Simulation summary

## 4H-SiC covered by BeHfO3
r²SCAN with hybrid band edges results
remark: a learned potential made the glass
valence band step from BeHfO3 to 4H-SiC: 2.231 eV

## film of Bi2TeO5(100) on SnF4(001)
r²SCAN+rVV10 results
work of separation: 0.25 J m⁻²
minimum distance across the interface d_min: 2.98 Å
interface dipole: -1.55 eV